First-principles data

Formula, Symmetry, System, Method, Remark, Result
NiAl(110) (clean surface), -, "surface Al atom (bonded to 6 Ni and 2 Al, and to N of the adsorbate; 0.3 Å above the adsorbate-free surface's top heavy atom; one of 2 alike) beside intact adsorbed Al(NMe2)3, coverage 1.08 per nm²", RPBE ΔSCF on r2SCAN+rVV10 geometries, "its lab check passed, but had no case like this; its calibration, in a metal, may not carry over", "EB(Al 2p3/2) (EF = 0, calibrated to one experimental line) 72.75 eV"
SiO2, P3121, "(0001) surface, α-quartz structure, 16.2 Å slab, relaxed in the 1×1 cell, cut between atomic planes 0.54 Å apart, with O outermost on both sides, for the O atom 2.25 Å below the outermost atom", r2SCAN, "may depend on the slab's thickness; the slab may have begun to change phase, so it may depend on the thickness", vertical shift from the bulk lattice site (positive towards the vacuum) -0.16 Å; in-plane displacement from the bulk position 0.33 Å; Bader effective charge Q -1.64 e; shortest O-Si interatomic distance 1.622 Å